First-principles data

Q: What does r2SCAN give for Ba1 F4 Li1 Rb1 [Cmcm, no. 63]?
A: The V_zz(Rb) is 1.05 ×10²¹ V/m², the EFG asymmetry parameter η at the Rb site is 0.15, the modulus of the rubidium nuclear quadrupole coupling e²Qq/h is 3.38 MHz, the highest Rb NQR frequency is 1.70 MHz, the V_zz(Li) is 0.121 ×10²¹ V/m² and the EFG asymmetry parameter η at the Li site is 0.23.